First-principles data

Ag impurity at the Σ5 (210)[001] symmetric tilt grain boundary in face-centered cubic Rh, X_Rh substitutional at the GB, distance to GB plane 2.8 Å, one X atom per 0.81 nm² by r2SCAN (remark: this method missed its lab check) -> segregation energy from a substitutional site in bulk Rh (negative if bound) -0.09 eV